According to harmonic transition-state theory on optB88-vdW//rev-vdW-DF2, the ligand dissociation step Ni(cyclo[C(CHCH3)CHCHCHCH])(ad) → cyclo[C(CHCH3)CHCHCHCH](ad) + Ni(ad) on the Al-terminated (10-11) facet of Ni2Al3 (remark: the same calculation in rev-vdW-DF2 missed its lab check on barriers; the surface itself rearranges; a lower minimum than the products' lies just after the saddle) has a log10 of the reverse rate constant in s⁻¹ at 300 °C, per site at unit coverages of 5.7. According to r2SCAN+rVV10//rev-vdW-DF2, solid W(C12H21N2)2(NtBu)O (C12H21N2 has SMILES Cc1c(C(C)(C)C)n[n-]c1C(C)(C)C) (hypothetical P-1 molecular crystal with 4 formula units in the primitive cell, packing taken from the Mo analog) (remark: the same calculation in rev-vdW-DF2 missed its lab check on differences between like compounds) has a vibrationless sublimation energy Δ_subE at 0 K of 170.5 kJ mol⁻¹ and an enthalpy of sublimation at 298 K, estimated as the static sublimation energy minus 2RT of 165.6 kJ mol⁻¹. According to rev-vdW-DF2//r2SCAN+rVV10, the reaction Ba* + 2 F* + 2 H(Me2amd)(g) → Ba vacancy + Ba(Me2amd)2(g) + 2 HF(g) (Me2amd = N,N'-dimethylacetamidinate) at a top Ba atom (originally bonded to 7 F) on BaF2(111) (1.48 nm² cell) (remark: r2SCAN+rVV10 missed its lab check on which materials etch) has an overall reaction energy per removed atom of 6.94 eV. At the r2SCAN level, a Ga atom (bonded to 5 O; 3.13 Å from the defect) at interstitial H (charge -1; as H on metal; nearest metals Ga at 1.6 Å, Zn at 2.1 Å, Ga at 2.3 Å, Ga at 2.9 Å and Ga at 3.1 Å) in amorphous ternary oxide containing gallium and zinc in a mole ratio of 2 to 1 (remark: such values missed their lab check; a learned potential made the glass; usually not the lowest form at this charge; includes a lasting rearrangement of the glass; the sign means little, as η is near 1) shows a ⁷¹Ga quadrupolar coupling constant C_Q of -24.2 MHz and an EFG tensor asymmetry of 0.90. According to HSE06, iron on the gallium site (Fe_Ga) in β-Ga2O3 (charge -1, spin 2, on the Ga site with 6 O at a mean 2.00 Å, about Cs symmetry, nucleus: Ga with 6 O at 1.89 to 2.11 Å, 3.04 Å from the atom with the most spin, mean of 2 alike) (remark: rough, as it's sensitive to the k-mesh; the isotropic part lacks core polarization) has a smallest-magnitude principal value of the ⁶⁹Ga hyperfine tensor of -6.71 MHz, an intermediate-magnitude principal value of the ⁶⁹Ga hyperfine tensor of -8.35 MHz and a ⁶⁹Ga principal hyperfine coupling constant (largest in magnitude) of -8.53 MHz. According to ωB97M-V/SMD//B3LYP-D4, the first transition state in the aqueous cleavage of the Si-C bond of SiF3-CH2SiH3 (a cluster model of SiC or SiCO) by H3PO4 (3 further explicit waters, etchant at 1 mol/L, associative path; at this point: 2 Si-O bonds form) has a Wiberg bond index of the Si–C bond to the leaving group of 0.74, an intrinsic atomic orbital (IAO) charge on the Si center of 1.89 e and an IAO charge on the leaving C of -1.13 e. At the r2SCAN level, decohesion between adjacent (110) planes in Si (space group Fd-3m) (cleaved between atomic layers spaced 1.92 Å apart) (remark: not checked against measurements; the clean faces are a reconstruction, which may need heat to form) shows an ideal work of separation to form two surfaces relaxed with (1×1) periodicity of 3.47 J m-2. At the PBEsol on r2SCAN geometries level, La migration by the vacancy mechanism in W2C (space group P-31m) (on W's site, paired with a vacancy of W, rich limits set by the pure elements or spontaneous vacancies, ignoring other compounds) (remark: the same calculation in r2SCAN missed its lab check; diffusion in real samples may be far faster) shows an activation energy for diffusion including vacancy formation in the tungsten-rich limit of 3.99 eV and an activation energy for diffusion including vacancy formation in the carbon-rich limit of 3.88 eV.